First-principles data

According to HSE12s, the (010) surface of VMoAs4 in Cm (8.2 Å film) has a DOS near E_F (about ±0.2 eV) of 0.221 states/eV per atom. At the PET-OMat-S (machine-learned potential) level, the Hf-Zr-Ru-Co compound HfZr₃Ru₄Co₁₆ in P4̄3m shows a V/N of 13 Å³/atom. At the r2SCAN-L level, Ta3Ag2 in I4/mmm shows a DOS near E_F (about ±0.2 eV) of 0.597 states/eV per atom. At the vdW-DF3-opt2 level, the (110) surface of Ti2CoCu in Fm-3m (4.2 Å film) (remark: doubtful: it includes the strain energy of another functional's geometry) shows a surface energy of 1.8 J/m². At the DFT (r2SCAN) level, substitutional nitrogen on the oxygen site (N_O) (site 2 of 3) in NaGeSbO₅ in C2/c (1 in 20) shows a substitution energy E_sub of 4.8 eV. According to EAM (force field), Ta3WAl12 in Immm has a V/N of 17 Å³/atom. At the DFT-PBEsol level, substitutional antimony on the cadmium site (Sb_Cd) (site 1 of 3) in magnesium cadmium telluride Mg₂Cd₃Te₅ in Cm (1 in 9) shows a net spin magnetisation per cell of 0.998 μB and a max. atomic spin moment m_s of 0.253 μB. According to DFT (r2SCAN), CsK₃Ta₃BiO₁₂ in R3̄m (remark: doubtful) has a reciprocal of the direction-averaged inverse hole effective mass of 1.483 mₑ. At the hybrid DFT (HSE06) level, substitutional sulfur on the nitrogen site (S_N) in Ti₄MoC₄N in R3̄m (1 in 4) shows a DOS near E_F (about ±0.4 eV) of 0.285 states/eV per atom. At the r2SCAN+SOC level, the (001) surface plane of Y₂GeSb in Cmcm (8.2 Å film) shows a DOS near E_F (about ±0.2 eV) of 0.346 states/eV per atom. At the DFT (r2SCAN) level, substitutional bromine on the tellurium site (Br_Te) (site 1 of 2) in Y₆PtTe₃S₂ in C2/m (1 in 12) shows a DOS near E_F (about ±0.4 eV) of 0.426 states/eV per atom. At the DFT-PBEsol level, the Ba-Ni-Ga compound BaNi₂Ga₂ in I4/mmm shows a DOS near E_F (about ±0.4 eV) of 0.678 states/eV per atom. According to DFT-PBEsol, the (010) surface of Rb2AgCl7 in C2/m (6.9 Å film) has a surface energy of 0.1 J/m². According to DFT-PBEsol, the lanthanum cobalt manganese oxide La₂CoMnO₆ in R3̄ has a minimum optical phonon frequency ω_min at the Γ point (imaginary modes negative) of 36.97 1/cm. According to DFT (LDA), the (100) surface plane of Cu₂InAlS₂Se₂ in C2 (8.3 Å film) (remark: doubtful: it includes the strain energy of another functional's geometry) has a surface energy of 1.0 J/m². At the DFT-PBEsol level, the Mg-Ir-Ag compound Mg₆Ir₂Ag in P3̄m1 shows a V/N of 17 Å³/atom. According to DFT (r2SCAN), Cd₅SeTe₄ in Imm2 has a V/N of 34 Å³/atom. At the hybrid DFT (HSE06) level, the (100) surface plane of Sc-Pd-Cu compound Sc₂PdCu₂ in I4/mmm (9.9 Å film) shows a DOS near E_F (about ±0.2 eV) of 0.321 states/eV per atom. At the PET-OMat-S (machine-learned potential) level, the (001) surface of YbNi4As2 in P42/mnm (3.7 Å film) shows a surface energy of 1.4 J/m². According to HISS+SOC, Hf2ZrPdNiCuAl3 in Pm has a calculated electronic band gap of 0.0 eV. At the r2SCAN+SOC level, the W-Ga-Al compound W₂Ga₂Al₇ in C2/m shows a formation enthalpy of 0.0 eV/atom. At the DFT (r2SCAN) level, Ga substituting for Au in Hf4AuGeN2 in P-6m2 (1 in 4) shows a unit-cell parameter a of 3.243 Å, a length of lattice vector c of 13.60 Å, an avg. dopant–NN distance (12 neighbors) of 3.078 Å and a relative variation of the volume per atom of -0.123 %. According to DFT-PBEsol, Te substituting for P (4-fold site) in Y2Ir4CuP3 in P-4m2 (1 in 12) (remark: doubtful: the average over energy may be far from the value at the Fermi level itself, and can even change the other way) has a DOS near E_F (about ±0.4 eV) of 0.371 states/eV per atom. According to DFT (LDA), the (100) surface of Mn2Co3Al in Cmmm (7.9 Å film) (remark: doubtful: it includes the strain energy of another functional's geometry) has a surface energy of 3.3 J/m².